r²SCAN run on Pd₆In₂B (space group Fm-3m) finished: width of the energy window where the principal components of Re ε differ in sign = 0.00 eV, CIELAB chroma = 9, CIELAB lightness = 84, a* value = 0.00, CIELAB b* = 9, smallest principal value of ħω_p = 4.29 eV